Calculated properties

crystal & space group & system & functional & remark & result \\
\hline
pristine TiN(100) & - & O atom (bonded to O, and to Ti of the surface; one of 2 alike) of intact adsorbed O2, coverage 0.86 × 10¹⁴ cm⁻² & PBEsol ΔSCF on r2SCAN+rVV10 geometries & not checked against measurements & core-level O 1s binding-energy shift (relative to O bonded to 2 H in gaseous H2O, after adding the adsorbate-free surface's work function) -5.77 eV \\
clean Ru(0001) surface & - & reaction Hf(NMe2)4 → C8H23HfN4* + H* (by C-H scission; Hf(NMe2)4 = tetrakis(dimethylamido)hafnium) at a full inhibitor layer of ethanethiol (bound by EtSH → C2H5S* + ½ H2; 6.3 per nm²), surface cell area 1.57 nm², p = 10 Pa & transition-state theory on r2SCAN+rVV10 & not checked against measurements; with estimated vibrations & Arrhenius activation energy of the reaction from the adsorbed state (250 °C) 2.62 eV; log10 of the prefactor of the reaction from the adsorbed state in s⁻¹ (250 °C) 8.6; log10 of the rate constant of the reaction from the adsorbed state in s⁻¹ (250 °C) -16.7; log10 of the reaction probability per collision (250 °C) -30.2 \\
Al(CH₃)BrCl adspecies on the Al termination of Al₃Ta(110) & - & - & r2SCAN+rVV10//rev-vdW-DF2 & the same calculation in rev-vdW-DF2 missed its lab check on binding energies & harmonic free energy of adsorption at 10 Pa (200 °C) -0.83 eV; harmonic free energy of adsorption at 10 Pa (300 °C) -0.56 eV; harmonic free energy of adsorption at 10 Pa (400 °C) -0.30 eV \\
SiC & P63mc & Ge on C's site at the single Shockley stacking fault (3,1) on (0001), 4H polytype, Zhdanov numbers counted towards the Si face, charge 0, relative to its cubic site in the bulk & r2SCAN (VASP) & not checked against measurements & site energy (0.9 Å from the fault's middle towards the cation face, in cubic stacking) 0.009 eV; site energy (1.6 Å from the fault's middle towards the anion face, in cubic stacking) 0.020 eV; site energy (3.5 Å from the fault's middle towards the cation face, in hexagonal stacking) -0.006 eV; site energy (4.1 Å from the fault's middle towards the anion face, in hexagonal stacking) 0.005 eV; site energy (14.2 Å from the fault's middle towards the anion face, in hexagonal stacking) 0.010 eV \\
gaseous CoOBr2⁺ & - & quintet, rearranged, cation of: dibromooxocobalt & ωB97X-D3(BJ) & - & Co-O distance 1.903 Å; shortest Co-Br distance 2.191 Å \\
amorphous MoO₃ with an OH density of 4.1 nm⁻², as a model of native Mo oxide & - & HfCl4 adsorbed, surface cell area 1.46 nm², p = 10 Pa & transition-state theory on ωB97M-V//r2SCAN+rVV10 & not checked against measurements; one patch of a glass that a learned potential made & log10 of the equilibrium fractional coverage by the intact molecule, ignoring reactions (250 °C) -3.8 \\
amorphous InGaZnO₄ & - & In atom (bonded to 6 O; 2.98 Å from the defect) at an O vacancy holding two H (charge +2; as one H on metal and a hydroxyl; the missing O was bonded to 1 In, 1 Ga and 1 Zn; nearest metals Zn at 1.9 Å, Ga at 2.0 Å, In at 2.5 Å, Ga at 2.7 Å and Ga at 3.1 Å) & r2SCAN & such values missed their lab check, which had only other elements; a learned potential made the glass; the sign means little, as η is near 1 & quadrupole coupling C_Q of ¹¹⁵In -167 MHz; field-gradient asymmetry η 0.91 \\
w-ZnO:Mg with Mg at 41.7% of cation sites & - & zero stress, one Zn₂₈Mg₂₀O₄₈ SQS supercell, best unconstrained minimum-energy path found for switching 48 f.u. & r2SCAN+rVV10 & - & volume per cation site (at the transition state) 22.63 Å³; c/a ratio (at the transition state) 1.352; calculated band gap (at the transition state) 2.33 eV \\
the reaction SiClOC(CH3)(CHC(CH3)(O))* → acac* + SiCl* on Si-terminated NiSi2(111) & - & acac: acetylacetonate & RPBE//rev-vdW-DF2 & not checked against measurements & reaction energy (each species adsorbed separately) 0.37 eV \\
aqueous-phase Si–N bond breaking by H₃PO₄ in silicon nitride modeled by the Si(NH₂)₃-NHSi(NH₂)₃ cluster & - & associative attack at 1 molar etchant, with 3 more water molecules included explicitly & ωB97M-V/SMD//B3LYP-D4 & this method missed its lab check; the change with temperature is unreliable; probably overstates the barrier, as another protonated group would leave first; ωB97M-V's Si-N barriers are far below those from measured etch rates & Gibbs energy barrier at 80 °C (largest rise from the reactants or any minimum reached first) 37.0 kJ/mol; log10 of the Eyring rate per bond in s⁻¹ (80 °C, 1 mol/L of etchant) 7.4; Gibbs energy barrier at 160 °C (largest rise from the reactants or any minimum reached first) 37.5 kJ/mol; log10 of the Eyring rate per bond in s⁻¹ (160 °C, 1 mol/L of etchant) 8.4 \\
one additional B atom incorporated in an amorphous MoN matrix & - & in one cell, at the most stable site, with nearby atoms N 1.42, N 1.44, N 1.48, Mo 2.41, Mo 2.55, Mo 2.66 Å away & r2SCAN & a learned potential made the glass & Bader charge of B 2.17 e; rough partial volume of B 6.3 Å³; largest displacement of a host atom (one of N) 0.85 Å \\
hydroxylated α-cristobalite SiO₂(101) (single silanols, 4.9 OH/nm²) & - & band of the antisymmetric C-H stretch of CH3 bonded to O (2 modes per cell) at the reacting site after the step O-H* + Hf(MeCp)2Me(OMe) → O-Hf(MeCp)2(OMe)* + CH4, cell area 1.6 nm² & PBEsol & not checked against measurements; the product may have lower forms; rough, from few k-points & infrared intensity (per cell, summed over both in-plane directions) 38 km/mol \\